Simulation summary

We ran ωB97M-V//r²SCAN+rVV10 on Al(NMe2)3 adsorbed on β-Si3N4(0001) with 6.0 NH2 and 6.0 NH per nm² (coverage 0.67 per nm², intact) (remark: not checked against measurements; counts from the monomer, though the vapour can be largely dimers) and found that its binding energy to the surface (negative if bound) is -1.42 eV.